OH-terminated amorphous HfO$_2$ (6.7 OH nm⁻²), reaction O-H* + ZrCl4 → O-ZrCl3* + HCl at a full inhibitor layer of butanethiol (bound by BuSH + OH* → C4H9S* + H2O; 3.3 per nm²), less one molecule per cell,, 1.19 nm² cell | optB88-vdW//r2SCAN+rVV10 (remark: not checked against measurements; an unconfirmed saddle; one patch of a glass that a learned potential made) | transition-state energy relative to the separated reactants -0.81 eV | E$_a$ from the adsorbed state 0.91 eV | TS energy on the inhibited surface relative to that on the uninhibited surface, each at its best site 0.67 eV
clean C54-TiSi$_2$(001), reaction Hf(NMe2)4 → C8H23HfN4* + H* (by C-H scission; Hf(NMe2)4 = tetrakis(dimethylamido)hafnium) at a full inhibitor layer of 3-hexyne (bound by hexyne → C6H9* + H*; 2.6 per nm²), 1.57 nm² cell, gas at 10 Pa | transition-state theory on rev-vdW-DF2//r2SCAN+rVV10 (remark: not checked against measurements; a product has no bond to the surface, and might desorb; the slab has a lower form; with estimated vibrations) | log k$_b$ (base 10, backward reaction, s⁻¹) at 250 °C 10.9
clean Mo(110) surface, reaction Mo(MeCp)(CO)2(NO) → O* + C8H7MoNO2* (Mo(MeCp)(CO)2(NO) = dicarbonyl(methylcyclopentadienyl)(nitrosyl)molybdenum) at a full inhibitor layer of aniline (bound by aniline → C6H6N* + ½ H2; 2.6 per nm²), less one molecule per cell,, 1.54 nm² cell | r2SCAN+rVV10 | Bader charge on the reacting N atom in the transition state -0.95 e | Bader charge on the reacting O atom in the transition state -0.82 e
amorphous InGaZnO4 with 6.9 OH per nm², reaction MoOCl4 → MoOCl3* + Cl*, 1.16 nm² cell, gas at 10 Pa | transition-state theory on HSE06-D3(BJ)//r2SCAN+rVV10 (remark: r2SCAN+rVV10 missed its lab check on sticking probabilities; a higher saddle may lie on the way; includes a rearrangement of the surface; one patch of a glass that a learned potential made; other bonds change too; the adsorbed molecule has a nearly broken bond; the product can fall back, so it assumes a further step that takes 1 s; the product may have a lower form; the slab has a lower form) | log10(r$_{net}$ / s⁻¹) per site at 150 °C, competing reactions neglected -3.2 | log10(r$_{net}$ / s⁻¹) per site at 250 °C, competing reactions neglected -2.7 | log10(r$_{net}$ / s⁻¹) per site at 350 °C, competing reactions neglected -2.3 | log10(r$_{net}$ / s⁻¹) per site at 450 °C, competing reactions neglected -2.0
clean Cu(111) surface, reaction Ru(PhEt)(Et-chd) → Ru(PhEt)* + Et-chd* (Ru(PhEt)(Et-chd) = (1-ethyl-1,4-cyclohexadiene)(ethylbenzene)ruthenium) at a full inhibitor layer of acetic acid (bound by AcOH → C2H3O2* + ½ H2; 6.7 per nm²), less one molecule per cell,, 1.48 nm² cell, gas at 10 Pa | transition-state theory on r2SCAN+rVV10 (remark: not checked against measurements; a surface atom is drawn up, over an unknown barrier; from a constrained structure, not a true saddle; the inhibitors move aside, over an unknown barrier; with estimated vibrations) | log10 of the pre-exponential factor for the reaction from the adsorbed state in s⁻¹ at 250 °C 15.9 | log k (base 10, k in s⁻¹) for the surface reaction from the adsorbed state at 250 °C -15.3
amorphous Al2O3 with 7.2 OH per nm², reaction O-H* + SiH2Cl2 → O-SiH2Cl* + HCl, 1.11 nm² cell | r2SCAN+rVV10 (remark: this method missed its lab check on barriers; a lower path may exist; an adduct forms first, over the path's highest saddle; one patch of a glass that a learned potential made; the saddle covers only part of the step; the slab has a lower form) | transition-state energy of an earlier step on adsorption (relative to the separated reactants) -0.42 eV
Ru(0001), with a full layer of H in fcc hollows, reaction Hf(NEtMe)4 → Hf(NEtMe)3* + NEtMe* (Hf(NEtMe)4 = tetrakis(ethylmethylamido)hafnium), 1.01 nm² cell, gas at 10 Pa | transition-state theory on optB88-vdW//r2SCAN+rVV10 (remark: r2SCAN+rVV10 missed its lab check on sticking probabilities; a lower path may exist; another reaction may be faster; crowded by its periodic images; with estimated vibrations) | log k (base 10, k in s⁻¹) for the surface reaction from the adsorbed state at 250 °C -3.9
bare W(110), reaction C8H18O3P* → C8H18O2P* + O* at a full inhibitor layer of octylphosphonic acid (bound by OctPO3H2 → PC8H18O3* + ½ H2; 5.4 per nm²), 1.48 nm² cell | r2SCAN+rVV10 (remark: an unconfirmed saddle; the saddle covers only part of the step) | Bader charge on the reacting W atom in the transition state 0.40 e | Bader charge on the reacting P atom in the transition state 2.63 e | Bader charge on the reacting O atom in the transition state -1.39 e